Computed values

hybrid DFT (HSE06) predicts that a neutral Ga vacancy (site 2 of 2) in In5Ga2As7 in R3m (42-atom cell, from the pure elements) (remark: doubtful: it includes the strain energy of another functional's geometry) has an E_form of 4.19 eV.

DFT (PBEsol) gives a neutral O interstitial in Sc5Al3N8 in P4mm (32-atom cell, from the pure elements) an E_form of -0.17 eV.